{"compound": "BaZn(SeO3)2", "space_group": "P2_1/c", "method": "DFT-r2SCAN", "volume [Å3/atom]": 17.7}
{"compound": "thallium pyrophosphate (Tl4P2O7)", "space_group": "P-3m1", "method": "r2SCAN+rVV10", "magnetic moment [Bohr magnetons per atom]": 0.00}
{"compound": "gallium(III) telluride (Ga2Te3)", "space_group": "Imm2", "method": "DFT-r2SCAN", "incompressibility [GPa]": 26}
{"compound": "BiTiNbO6", "space_group": "P1", "method": "r2SCAN+rVV10", "magnetic moment [Bohr magnetons per atom]": 0.00}
{"compound": "Ca7MgPd8Te8O48", "space_group": "P-3", "method": "r2SCANh", "magnetic moment [Bohr magnetons per atom]": 0.00}
{"compound": "BaHCl3", "space_group": "P21/m", "method": "r2SCAN+rVV10", "G-modulus [GPa]": 6, "Young's modulus (Y) [GPa]": 15}
{"compound": "Sc2Pd3Ga intermetallic", "space_group": "P-3m1", "system": "(10-10) surface plane", "method": "DFT-r2SCAN", "surface energy [J m⁻²]": 1.44}
{"compound": "hafnium zirconium nitride (Hf2Zr2N3)", "space_group": "C2/m", "system": "dilute-limit P incorporation", "method": "DFT-r2SCAN", "solution enthalpy ΔH_sol of phosphorus [eV]": -1.02, "dissolution energy of phosphorus at saturation [eV]": 2.41, "ΔV_rel(P) [Å³]": 12.1}
{"compound": "Ca4Zn3Si", "space_group": "Pmm2", "method": "DFT-PBEsol", "density [g/cm³]": 3.20, "energy relative to competing phases [meV atom⁻¹]": 42, "D(EF) [per eV per atom]": 0.64}
{"compound": "NbPt2Zn", "space_group": "P4/mmm", "method": "DFT-r2SCAN", "magnetic moment [Bohr magnetons per atom]": 0.00}
{"compound": "SrLa8MgSi6O26", "space_group": "P3", "method": "DFT-HSE06", "calculated smallest direct band-gap energy Eg,dir [eV]": 6.41, "bandgap calculated with spin–orbit coupling (SOC) [eV]": 6.41}
{"compound": "silver tantalate (AgTaO3)", "space_group": "C2/m", "method": "r2SCAN+rVV10", "magnetic moment [Bohr magnetons per atom]": 0.00}
{"compound": "In2Se2S", "space_group": "I4_1md", "method": "DFT-r2SCAN", "formation energy [eV/atom]": -0.66}
{"compound": "CdAsP(010) surface", "space_group": "I2_12_12_1", "method": "DFT-r2SCAN", "surface energy [J m⁻²]": 0.60}
{"compound": "Cu5Au6 intermetallic", "space_group": "Immm", "method": "DFT-r2SCAN", "density [g/cm³]": 14.80, "energy relative to competing phases [meV atom⁻¹]": 31, "cohesive energy of the solid [eV/atom]": 3.66, "D(EF) [per eV per atom]": 0.30}
{"compound": "PrAsO", "space_group": "Imm2", "method": "DFT-r2SCAN", "incompressibility [GPa]": 85}
{"compound": "Bi2OS2", "space_group": "P4/nmm", "system": "interstitial Ni", "method": "r2SCAN+rVV10, against HSE06's band edges", "donor CTL below the CB minimum [eV]": 0.35, "energy separation between the deepest defect level and the nearest band edge [eV]": 0.35}
{"compound": "ordered In0.5Al0.5P", "space_group": "P-4m2", "system": "point defect Ge_{P}", "method": "the study of a defect (r2SCAN, against HSE06's band edges)", "ΔHf of the defect at EF = E_VBM + Eg/2 in its most favorable growth limit [eV]": 0.97}
{"compound": "Ti7Sn4 intermetallic", "space_group": "R-3m", "system": "(02-21) surface plane", "method": "DFT-r2SCAN", "remark": "on (02−21), next to Ti", "ΔE‡_diss(H2O*, r²SCAN) [eV]": 0.47}
{"compound": "ordered Mg0.5Hg0.5SnP2", "space_group": "I-4", "method": "DFT-r2SCAN", "volume [Å3/atom]": 25.2}
{"compound": "FeGa intermetallic", "space_group": "P4/mmm", "method": "DFT-r2SCAN", "formation energy [eV/atom]": -0.10}
{"compound": "titanium vanadium oxide (Ti2VO4)", "space_group": "C2/c", "system": "(010) surface plane, on: cation", "method": "r2SCAN+U", "adsorption energy for CO bound to a cationic metal or metalloid centre [eV]": -1.72}
{"compound": "Cu16Cd8TiSn7Te32", "space_group": "I-42m", "method": "DFT-HSE06", "calculated band-gap energy [eV]": 0.85}
{"compound": "scandium zirconium antimonide (Sc3Zr2Sb3)", "space_group": "P6_3/mcm", "method": "DFT-r2SCAN", "formation energy [eV/atom]": -0.92}
{"compound": "KNaSmNbO5", "space_group": "P4/nmm", "method": "DFT-r2SCAN", "incompressibility [GPa]": 86}
{"compound": "stannite-type CuZn2GaS4", "method": "DFT-HSE06", "calculated band-gap energy [eV]": 2.58}
{"compound": "SrGaSiH", "space_group": "P3m1", "method": "DFT-r2SCAN", "G-modulus [GPa]": 46, "Young's modulus (Y) [GPa]": 109}
{"compound": "niobium iron silicide (NbFeSi2)", "space_group": "Pbam", "system": "dilute-limit Au incorporation", "method": "DFT-r2SCAN", "solution enthalpy ΔH_sol of gold [eV]": 1.09, "dissolution energy of gold at saturation [eV]": 1.09, "ΔV_rel(Au) [Å³]": 7.8}
{"compound": "NbCd8Zn7Si16P32", "space_group": "I-4", "method": "DFT-r2SCAN", "remark": "the magnetic order is undecided", "magnetic moment [Bohr magnetons per atom]": 0.02}
{"compound": "Heusler Pd2TiSn(111) surface", "method": "DFT-r2SCAN", "electron work function [eV]": 4.77}
{"compound": "Y4AsSe3", "space_group": "I4/mmm", "method": "DFT-r2SCAN", "density [g/cm³]": 5.75, "energy relative to competing phases [meV atom⁻¹]": 2, "cohesive energy of the solid [eV/atom]": 5.37, "D(EF) [per eV per atom]": 0.40}
{"compound": "Ba7Ru4O15Br2", "space_group": "R-3m", "method": "DFT-r2SCAN", "G-modulus [GPa]": 28, "Young's modulus (Y) [GPa]": 74}